GaTi4C3 MAX phase
functional: DFT-r2SCAN
net magnetic moment μ: 0.00 μB/atom

FeNa3KH6 (R-3m)
functional: DFT-r2SCAN
net magnetic moment μ: 0.00 μB/atom

TlTeF5 (Pnma)
functional: DFT-r2SCAN
net magnetic moment μ: 0.00 μB/atom

InRh3Ba2 (P6_3/mmc)
functional: DFT-r2SCAN
net magnetic moment μ: 0.00 μB/atom

Na2CdS2 (P-4m2)
functional: DFT-r2SCAN
net magnetic moment μ: 0.00 μB/atom

Mg3PCl3 (Pm-3m)
functional: r2SCAN+rVV10
net magnetic moment μ: 0.00 μB/atom

Li5TeI3 (P-3m1)
functional: r2SCAN+rVV10
net magnetic moment μ: 0.00 μB/atom

SrRb2Cl4 (I-42d)
functional: DFT-r2SCAN
net magnetic moment μ: 0.00 μB/atom

Al8Co7 (P4/m)
functional: DFT-r2SCAN
remark: the magnetic order is undecided
net magnetic moment μ: 0.00 μB/atom

Sn3Sb2Se6 (Pnma)
functional: DFT-r2SCAN
net magnetic moment μ: 0.00 μB/atom

BaPoO3 (Pna21)
functional: DFT-r2SCAN
net magnetic moment μ: 0.00 μB/atom

Hg3SiO5 (P-1)
functional: r2SCAN+rVV10
net magnetic moment μ: 0.00 μB/atom

LiRe2Al3 (P4/mmm)
functional: r2SCAN+rVV10
net magnetic moment μ: 0.11 μB/atom

TlNiF7 (P21)
functional: r2SCAN+U
net magnetic moment μ: 0.00 μB/atom

HgMgGeS4 (I-4)
functional: r2SCAN+rVV10
net magnetic moment μ: 0.00 μB/atom

Ga2TeS2 (I41md)
functional: r2SCAN+rVV10
net magnetic moment μ: 0.00 μB/atom